First-principles data

orthorhombic ordered AgTe₀.₅SSe₀.₅ (Cmc2₁, no. 36), (010)-oriented surface, 8.4 Å thick film by MS1 (remark: doubtful: it includes the strain energy of another functional's geometry) → surface energy 0.0 J/m^2
4H-AgI, nanosheet, layer count 3 by HSE06+D3 → average nearest-neighbour interatomic distance 2.868 Å, thickness d from the bottommost to the topmost atom 18.84 Å, average spacing between adjacent layers 7.389 Å
ScPdSi (P-6m2) by r2SCAN+SOC → mean density of states in a window of roughly ±0.2 eV centred on E_F 0.366 states/eV per atom
monoclinic GaB₄As₅ (Cm, no. 8) by r²SCAN → a 6.076 Å, b-axis lattice constant 17.59 Å, c 3.487 Å
orthorhombic CrRu₂ (Pnma, no. 62), (010)-oriented surface, 4.0 Å thick film by r²SCAN (remark: doubtful) → vacuum work function 4.6 eV
LiUN2 (I41/amd), C substituting for N, 1 in 16 by r²SCAN (remark: doubtful: it includes the strain energy of another functional's geometry) → substitution energy 3.0 eV
HfSe5 (Cmcm), sheet, 1 layer by SCAN → vacuum work function 5.1 eV
Au2Ag12In5, (100) film, about 13 Å thick (on the ordered crystal's own axes), with Al for the outermost In by PBEsol → average nearest-neighbour interatomic distance 2.751 Å, thickness d from the bottommost to the topmost atom 11.89 Å, minimum distance d_min from a substitution site to any atom in the rest of the slab 2.612 Å
tetragonal VNi₆Si (P4/mmm, no. 123), Pt incorporated on the Ni sublattice (next to 8 Ni and 4 Si), 8.33% Pt doping by HSE06 (remark: doubtful: the average over energy may be far from the value at the Fermi level itself, and can even change the other way) → mean density of states in a window of roughly ±0.4 eV centred on E_F 0.485 states/eV per atom
hexagonal Y₂Rh₃Si (P6₃/mmc, no. 194), (101̄0)-oriented surface, 4.7 Å thick film by r²SCAN → vacuum work function 3.3 eV
rhombohedral ordered Hg₀.₂Zn₀.₈Se₀.₂Te₀.₈ (R3m, no. 160) by PET-OMat-S+D3(BJ) (machine-learned potential) → formation enthalpy -0.3 eV/atom
trigonal Y₃NiGa₃Sn₂ (P31m, no. 157), neutral Y on the Ga site, 27-atom cell, chemical potentials of the pure elements by PBEsol → formation enthalpy 0.6 eV
rhombohedral CdInSbS (R3m, no. 160), (112̄0)-oriented surface, 6.6 Å thick film by HSE06 → EA 3.7 eV
LiBeN (P21/c), (001) surface, 9.4 Å film by PBEsol+D3(BJ) → E_vac − E_VBM 5.1 eV
CaHgI2 (R-3m), (11-20) surface, 6.6 Å film by LDA (remark: doubtful: it includes the strain energy of another functional's geometry) → surface energy 0.2 J/m^2
tetragonal Li₄OBr₂ (I4/mmm, no. 139), Pt incorporated on the Li sublattice (10-fold site), 1/36 substitution by LDA → total spin magnetic moment of the cell 0.999 μ_B, largest on-site spin moment 0.566 μ_B
trigonal ordered In₀.₇₅Ga₀.₂₅P₀.₂₅As₀.₇₅ (P3m1, no. 156), (112̄0)-oriented surface, 8.4 Å thick film by r²SCAN → E_vac − E_VBM 5.4 eV
monoclinic BaAg₂SiSTe₃ (Cm, no. 8), B incorporated on the Si sublattice, 1/4 substitution by HSE06 → computed max. energy gap near E_F 1.244 eV, computed electronic gap between occupied and empty levels 0.000 eV
KFeAgF6 (C2) by PET-OMat-S (machine-learned potential) → cell volume per atom 18 Å3/atom
hexagonal SrNi₂Ge (P6₃/mmc, no. 194), Pd incorporated on the Ni sublattice, 1/16 substitution by r2SCAN+rVV10 → mean density of states in a window of roughly ±0.4 eV centred on E_F 0.563 states/eV per atom
Pt3In7 (Im-3m), Mn substituting for Pt, 1 in 12 by r²SCAN → a 9.520 Å, mean distance between the dopant and its 9 nearest neighbours 2.819 Å, relative change in volume per atom 0.501 %
monoclinic Mo₂WAl₃O₁₂ (C2/m, no. 12) by CHGNet 0.3.0 (machine-learned potential) → cell volume per atom 11 Å3/atom
tetragonal TiAl₈ (I4/mmm, no. 139), (001)-oriented surface, 3.9 Å thick film by r²SCAN → vacuum work function 4.4 eV
cubic Mn₃Pt (Pm3̄m, no. 221) by PBEsol → total magnetic moment per atom 0.4 Bohr magnetons per atom
orthorhombic FeSN (Pmn2₁, no. 31) by HSE06 → total magnetic moment per atom 0.3 Bohr magnetons per atom
hexagonal YCu₃Ga₂ (P6₃/mmc, no. 194), neutral Cu-site vacancy (12-fold site), 36-atom cell, chemical potentials of the pure elements by HSE06 (remark: doubtful: it includes the strain energy of another functional's geometry) → formation enthalpy 1.4 eV
trigonal PtNiAl₃ (P3m1, no. 156), (112̄0)-oriented surface, 8.2 Å thick film by r2SCAN+rVV10 → mean density of states in a window of roughly ±0.2 eV centred on E_F 0.343 states/eV per atom
tetragonal Fe₃Al₄ (I4/mmm, no. 139), (100)-oriented surface, 4.5 Å thick film by HSE06 (remark: doubtful: it includes the strain energy of another functional's geometry) → surface energy 1.7 J/m^2
MgPbSn2Te4 (P2/m), Bi substituting for Pb, 1 in 4 by r2SCAN+rVV10 (remark: doubtful) → total spin magnetic moment of the cell 0.342 μ_B, largest on-site spin moment 0.132 μ_B
tetragonal MoRh₄ (I4/mmm, no. 139) by rMS-RPBEl → mean density of states in a window of roughly ±0.4 eV centred on E_F 1.066 states/eV per atom
BaCaCdPBi (Cmc21) by SevenNet-0 (machine-learned potential) → cell volume per atom 31 Å3/atom
zinc-blende BeSe by r²SCAN → directionally averaged hole effective mass (harmonic mean) 0.369 m_0